First-principles data

[HSE06 hybrid DFT] HfO2 (space group Pca21), Sc on Hf's site, charge +1, spin 1, about C1 symmetry (remark: a lower, rearranged state exists; the electron may be partly the host's own): total spin population on the Hf atoms = -0.06 electrons, total spin population on the O atoms = 2.07 electrons, total spin population on the Sc atoms = -0.02 electrons
[HSE06 hybrid DFT] HfZrO4 (space group Pc), Sb substituting for Hf (Sb_Hf), polar orthorhombic phase, Hf and Zr in alternate (001) planes, charge 0, spin 1/2, about C1 symmetry (remark: this charge is never the stable one): total spin population on the Hf atoms = 0.02 electrons, total spin population on the O atoms = 0.61 electrons, total spin population on the Sb atoms = 0.34 electrons, total spin population on the Zr atoms = 0.03 electrons